formula  symmetry  functional  remark  result
lithium tetraiodoaluminate (LiAlI4)  Pban, No. 50  PBE+D3(BJ)  -  D_calc 4.045 g cm⁻³; average nearest-neighbor distance ⟨d_NN⟩ 2.596 Å
Sc2InN3  P-3m1, No. 164  hybrid DFT (HSE06)  -  computed energy gap 2.15 eV
Lu4Ti3O12  R-3, No. 148  DFT (LDA)  doubtful: it includes the strain energy of another functional's geometry  E_form -3.64 eV per atom
lanthanum tantalate (LaTaO4)  P-4m2, No. 115  DFT-PBE  -  D_calc 8.302 g cm⁻³; average nearest-neighbor distance ⟨d_NN⟩ 2.165 Å; unit-cell edge length a 3.639 Å; c lattice constant 5.797 Å; avg. NN distance at the La site (4 neighbors) 2.295 Å